rhombohedral CaUO₄ by r2SCAN shifted to the HSE06 gap => onset of direct absorption at 1 per μm 4.13 eV, computed onset above band gap 0.33 eV, onset of direct absorption at 10 per μm 4.15 eV, direct absorption at 589 nm 0.00 per μm, efficiency of an ideal solar cell 0.5 μm thick by direct absorption 0.0 %
C₃₂H₂₈CaO₁₄PbS₄ (C2/m) by r2SCAN+rVV10 shifted to the HSE06 gap => onset of direct absorption at 1 per μm 3.64 eV, computed onset above band gap 0.07 eV, onset of direct absorption at 10 per μm 4.54 eV, direct absorption at 589 nm 0.00 per μm, efficiency of an ideal solar cell 0.5 μm thick by direct absorption 0.5 %
K₃YSc₂S₆ (C2/m) by r2SCAN shifted to the HSE06 gap => onset of direct absorption at 1 per μm 3.76 eV, computed onset above band gap 0.78 eV, onset of direct absorption at 10 per μm 3.84 eV, direct absorption at 589 nm 0.00 per μm, efficiency of an ideal solar cell 0.5 μm thick by direct absorption 0.4 %
PbPaBr₆ (R3̄) by r2SCAN+rVV10 shifted to the HSE06 gap => onset of direct absorption at 1 per μm 4.62 eV, computed onset above band gap 1.55 eV, onset of direct absorption at 10 per μm 5.22 eV, direct absorption at 589 nm 0.00 per μm, efficiency of an ideal solar cell 0.5 μm thick by direct absorption 0.6 %
perovskite TmCrO₃ by r2SCAN+U shifted to the HSE06 gap (remark: 4f levels left out) => onset of direct absorption at 1 per μm 4.68 eV, computed onset above band gap 0.23 eV, onset of direct absorption at 10 per μm 5.29 eV, direct absorption at 589 nm 0.00 per μm, efficiency of an ideal solar cell 0.5 μm thick by direct absorption 0.0 %
CuMg₃O₄ (Cmmm) by r2SCAN shifted to the HSE06 gap => onset of direct absorption at 1 per μm 3.23 eV, computed onset above band gap 0.39 eV, onset of direct absorption at 10 per μm 4.35 eV, direct absorption at 589 nm 0.00 per μm, efficiency of an ideal solar cell 0.5 μm thick by direct absorption 2.2 %
Tl₂PuF₆ (P4₂/mnm) by r2SCAN shifted to the HSE06 gap => onset of direct absorption at 1 per μm 3.41 eV, computed onset above band gap 0.09 eV, onset of direct absorption at 10 per μm 5.76 eV, direct absorption at 589 nm 0.00 per μm, efficiency of an ideal solar cell 0.5 μm thick by direct absorption 0.7 %
Zn₂GeO₄ (R3̄) by r2SCAN shifted to the HSE06 gap => onset of direct absorption at 1 per μm 4.12 eV, computed onset above band gap 0.05 eV, onset of direct absorption at 10 per μm 4.80 eV, direct absorption at 589 nm 0.00 per μm, efficiency of an ideal solar cell 0.5 μm thick by direct absorption 0.0 %
KMg₃AlSi₃O₁₀(OH)₂ (P1) by r2SCAN shifted to the HSE06 gap => onset of direct absorption at 1 per μm 6.23 eV, computed onset above band gap 0.10 eV, onset of direct absorption at 10 per μm 8.64 eV, direct absorption at 589 nm 0.00 per μm, efficiency of an ideal solar cell 0.5 μm thick by direct absorption 0.0 %
alpha-K₂Cr₂O₇ by r2SCAN shifted to the HSE06 gap => onset of direct absorption at 1 per μm 4.28 eV, computed onset above band gap 0.02 eV, onset of direct absorption at 10 per μm 4.34 eV, direct absorption at 589 nm 0.00 per μm, efficiency of an ideal solar cell 0.5 μm thick by direct absorption 0.0 %
Tl₂U₃HfO₁₂ (R3̄m) by r2SCAN shifted to the HSE06 gap with spin–orbit coupling => onset of direct absorption at 1 per μm 3.41 eV, computed onset above band gap 0.29 eV, onset of direct absorption at 10 per μm 4.29 eV, direct absorption at 589 nm 0.00 per μm, efficiency of an ideal solar cell 0.5 μm thick by direct absorption 1.6 %
CsHSO4 (P21/c) by r2SCAN shifted to the HSE06 gap => onset of direct absorption at 1 per μm 8.81 eV, computed onset above band gap 1.37 eV, onset of direct absorption at 10 per μm 9.34 eV, direct absorption at 589 nm 0.00 per μm, efficiency of an ideal solar cell 0.5 μm thick by direct absorption 0.0 %